DFT results

According to mTASK, monoclinic Cd2Na2Rb2Se3Te [Pm] has a computed bandgap of 3.6 eV.
According to HSE06, a Hg-on-Au substitution (Hg_Au) (site 3 of 4) in monoclinic Au8Pd3 [C2/m] (1 in 24) has a DOS within ~0.4 eV of E_F of 0.235 states/eV per atom.
At the PBEsol level, the (010) surface of VTaO4 [P21/c] (4.7 Å film) shows an E_vac − E_CBM of 5.1 eV.
At the WC level, a Ge-on-Ga substitution (Ge_Ga) in tetragonal CaGa2PdPt [I-4m2] (1 in 10) (remark: doubtful: it includes the strain energy of another functional's geometry) shows an energy of substitution of 0.0 eV.
At the LDA level, monoclinic TaSe2 (tantalum(IV) selenide) [Cm] shows a DOS within ~0.4 eV of E_F of 0.665 states/eV per atom.
At the r2SCAN level, a neutral As-site vacancy (V_As) (4-fold site) in tetragonal As3PPd4Sr2 [P-4m2] (40-atom cell) shows an average nearest-neighbor outward relaxation at the defect site of -0.136 Å and a maximum host-atom displacement of 0.137 Å.
At the r2SCAN+SOC level, a (110)-oriented surface of orthorhombic PtBi2 (platinum dibismuthide) [Pnnm] (8.6 Å film) (remark: doubtful) shows a DOS within ~0.2 eV of E_F of 0.462 states/eV per atom.
According to PET-OMAD-S (machine-learned potential), orthorhombic GaRhY(010) [Pnma] (8.5 Å film) has a γ_surf of 1.4 J m-2.